formula, symmetry, case, method, remark, result
monoclinic Pd6AgAu3In2 intermetallic, "Cm, #8", -, PBEsol+DMFT, -, largest lasting moment of a d shell in the paramagnet 0.011 μB; largest instantaneous moment of a d shell 0.651 μB; mass enhancement of the quasiparticles 1.017
monoclinic OsRuP4 (osmium ruthenium phosphide), "P2/m, #10", -, PBEsol+DMFT, -, largest lasting moment of a d shell in the paramagnet 0.031 μB; largest instantaneous moment of a d shell 1.403 μB
orthorhombic RhAsO4, "Cmmm, #65", -, PBEsol+DMFT, -, largest lasting moment of a d shell in the paramagnet 0.000 μB; largest instantaneous moment of a d shell 1.021 μB
Hf2FePd9, P-3m1, -, PBEsol+DMFT, not the ground state, largest lasting moment of a d shell in the paramagnet 2.989 μB; largest instantaneous moment of a d shell 3.084 μB
hexagonal NbB2, -, -, PBEsol+DMFT, -, largest lasting moment of a d shell in the paramagnet 0.000 μB; largest instantaneous moment of a d shell 1.677 μB; mass enhancement of the quasiparticles 1.067
orthorhombic TiNi2Si2 (titanium nickel silicide), "Fmmm, #69", -, PBEsol+DMFT, -, largest lasting moment of a d shell in the paramagnet 0.166 μB; largest instantaneous moment of a d shell 1.634 μB; mass enhancement of the quasiparticles 1.226
hexagonal Hf2TiMnAl3 intermetallic, "P6mm, #183", -, PBEsol+DMFT, -, largest lasting moment of a d shell in the paramagnet 2.037 μB; largest instantaneous moment of a d shell 2.774 μB
trigonal ordered VTe1.75Se0.25, "P3m1, #156", -, PBEsol+DMFT, -, largest lasting moment of a d shell in the paramagnet 1.245 μB; largest instantaneous moment of a d shell 2.196 μB
infinite-layer CuSrO2, "P4/mmm, #123", uniaxial strain ε = +1.2% along [110], PBEsol+DMFT, -, largest lasting moment of a d shell in the paramagnet 0.146 μB; largest instantaneous moment of a d shell 0.743 μB; mass enhancement of the quasiparticles 1.530
SrAgPdGe2, I-4m2, -, PBEsol+DMFT, -, largest lasting moment of a d shell in the paramagnet 0.018 μB; largest instantaneous moment of a d shell 0.676 μB; mass enhancement of the quasiparticles 1.007
orthorhombic MnPd2 intermetallic, "Immm, #71", -, PBEsol+DMFT, not the ground state, largest lasting moment of a d shell in the paramagnet 4.033 μB; largest instantaneous moment of a d shell 4.115 μB
orthorhombic RuN2 (ruthenium nitride), "Pnnm, #58", -, PBEsol+DMFT, -, largest lasting moment of a d shell in the paramagnet 0.117 μB; largest instantaneous moment of a d shell 1.464 μB; mass enhancement of the quasiparticles 1.184
NaNiO2, P21/c, -, PBEsol+DMFT, -, largest lasting moment of a d shell in the paramagnet 0.998 μB; largest instantaneous moment of a d shell 1.369 μB; mass enhancement of the quasiparticles 3.802
D022 Al3V, -, -, PBEsol+DMFT, -, largest lasting moment of a d shell in the paramagnet 0.143 μB; largest instantaneous moment of a d shell 1.845 μB; mass enhancement of the quasiparticles 1.261
Ni3Si, Pm-3m, -1% uniaxial strain along [110], PBEsol+DMFT, -, largest lasting moment of a d shell in the paramagnet 0.076 μB; largest instantaneous moment of a d shell 1.002 μB; mass enhancement of the quasiparticles 1.474
orthorhombic HfTa2NbC4 (hafnium tantalum niobium carbide), "Pmm2, #25", -, PBEsol+DMFT, -, largest lasting moment of a d shell in the paramagnet 0.075 μB; largest instantaneous moment of a d shell 1.655 μB; mass enhancement of the quasiparticles 1.020
ZrCo2P2, I4/mmm, -, PBEsol+DMFT, -, largest lasting moment of a d shell in the paramagnet 0.280 μB; largest instantaneous moment of a d shell 1.346 μB; mass enhancement of the quasiparticles 1.479
hexagonal TiO (titanium oxide), "P-6m2, #187", -, PBEsol+DMFT, -, largest lasting moment of a d shell in the paramagnet 0.062 μB; largest instantaneous moment of a d shell 1.451 μB
TiTaRe2, Pmmm, -, PBEsol+DMFT, -, largest lasting moment of a d shell in the paramagnet 0.000 μB; largest instantaneous moment of a d shell 1.585 μB; mass enhancement of the quasiparticles 1.034
tetragonal Zr2RuIn intermetallic, "P4/mmm, #123", -, PBEsol+DMFT, -, largest lasting moment of a d shell in the paramagnet 0.080 μB; largest instantaneous moment of a d shell 1.488 μB; mass enhancement of the quasiparticles 1.027
cubic Co2Al3Si (cobalt aluminum silicide), "Pn-3m, #224", -, PBEsol+DMFT, -, largest lasting moment of a d shell in the paramagnet 0.122 μB; largest instantaneous moment of a d shell 1.290 μB; mass enhancement of the quasiparticles 1.219
CaRuPb2O6, R-3, -, PBEsol+DMFT, -, largest lasting moment of a d shell in the paramagnet 1.268 μB; largest instantaneous moment of a d shell 2.039 μB
tetragonal CaRhP (calcium rhodium phosphide), "I41md, #109", -, PBEsol+DMFT, -, largest lasting moment of a d shell in the paramagnet 0.051 μB; largest instantaneous moment of a d shell 1.104 μB; mass enhancement of the quasiparticles 1.071
monoclinic HfTaWMo intermetallic, "Pm, #6", -, PBEsol+DMFT, -, largest lasting moment of a d shell in the paramagnet 0.048 μB; largest instantaneous moment of a d shell 1.745 μB; mass enhancement of the quasiparticles 1.025
CoTe5, P2/m, at 2 GPa, PBEsol+DMFT, -, largest lasting moment of a d shell in the paramagnet 0.319 μB; largest instantaneous moment of a d shell 1.349 μB; mass enhancement of the quasiparticles 1.256
rhombohedral VSiO2, "R-3m, #166", -, PBEsol+DMFT, -, largest lasting moment of a d shell in the paramagnet 0.793 μB; largest instantaneous moment of a d shell 1.882 μB; mass enhancement of the quasiparticles 1.991
monoclinic VHfSi2O7, "C2, #5", -, PBEsol+DMFT, -, largest lasting moment of a d shell in the paramagnet 2.945 μB; largest instantaneous moment of a d shell 3.005 μB
orthorhombic TaW3Rh2 intermetallic, "Cmmm, #65", -, PBEsol+DMFT, -, largest lasting moment of a d shell in the paramagnet 0.014 μB; largest instantaneous moment of a d shell 1.262 μB; mass enhancement of the quasiparticles 1.030
cubic NiCo intermetallic, "Pm-3m, #221", -, PBEsol+DMFT, -, largest lasting moment of a d shell in the paramagnet 1.588 μB; largest instantaneous moment of a d shell 1.846 μB
TiCuAl3, P3m1, -, PBEsol+DMFT, -, largest lasting moment of a d shell in the paramagnet 0.262 μB; largest instantaneous moment of a d shell 1.707 μB; mass enhancement of the quasiparticles 1.165
NbWIr2, Pmmm, -, PBEsol+DMFT, -, largest lasting moment of a d shell in the paramagnet 0.077 μB; largest instantaneous moment of a d shell 1.701 μB; mass enhancement of the quasiparticles 1.026
cubic Ba2ScFeO6 (barium scandium iron oxide), "Fm-3m, #225", -, PBEsol+DMFT, not the ground state, largest lasting moment of a d shell in the paramagnet 2.893 μB; largest instantaneous moment of a d shell 3.153 μB